{"formula": "the reaction (CH3)2NNH2* → N(CH3)2* + NH2* on Ir(111) precovered with 1.9 (EtCp) per nm²", "case": "1.61 nm² cell", "xc": "RPBE//rev-vdW-DF2", "remark": "any barrier to entering the layer is left out", "Ea,app (from the gas-phase reactant) [eV]": 0.32}
{"formula": "loss of one O atom from adsorbed MoO₂I₂ to the Mo(321) surface, leaving MoOI₂* and O*, at a CO precoverage of 7.2 per nm²", "case": "A = 1.11 nm²", "xc": "r²SCAN+rVV10//rev-vdW-DF2", "remark": "the same calculation in rev-vdW-DF2 missed its lab check on clean surfaces' barriers; the saddle has no imaginary mode on a rigid slab; the surface itself rearranges; the layer rearranges into a higher form than its reference, and a lower one may exist", "Ea,app (from the gas-phase reactant) [eV]": -4.81, "transition-state energy relative to that on the clean surface, both referenced to the gas phase [eV]": 2.82}
{"formula": "conversion of Ru(acac)2(CO)₂* to co-adsorbed Ru(CH₃C(O)CHC(CH₂)O)(acac)(CO)₂* and H* on Ru(0001) covered beforehand with 5.7 CO per nm²", "case": "1.59 nm² cell, acac: acetylacetonate", "xc": "optB88-vdW//rev-vdW-DF2", "remark": "the same calculation in rev-vdW-DF2 missed its lab check on clean surfaces' barriers; any barrier to entering the layer is left out", "Ea,app (from the gas-phase reactant) [eV]": -2.65}
{"formula": "Cu(hfac)(cod)* → Cu(cyclo[CH₂CH₂CHCHCH₂CHCHCH])(hfac)* + H* on the Al-terminated θ-CuAl₂(001) surface with 3.8 CH₃ nm⁻² preadsorbed", "case": "1.83 nm² cell, cod: 1,5-cyclooctadiene, hfac: hexafluoroacetylacetonate", "xc": "RPBE//rev-vdW-DF2", "remark": "the surface itself rearranges; the search may have missed a lower arrangement of the layer", "Ea,app (from the gas-phase reactant) [eV]": 1.47}